1. monoclinic In₂Hf₂O₇ [C2/m], +0.75% shear, axes [010] and [100]: PBE nearest-neighbor distance averaged over all atoms 2.000 Å, minimum first-shell coordination distance d_min of In 2.128 Å, maximum first-shell bond length around indium 2.312 Å
2. monoclinic AgInMn₂O₆ [C2/c]: PBE+U maximum spin magnetic moment on a single atom 3.810 μ_B
3. orthorhombic ordered Zr₀.₅Ti₀.₅Si₂ [F222]: LDA D(E) averaged from about 0.2 eV below to about 0.2 eV above EF 0.350 states/eV per atom
4. monoclinic HfTi₅N₆ [C2/m]: LAK D(E) averaged from about 0.4 eV below to about 0.4 eV above EF 0.426 states/eV per atom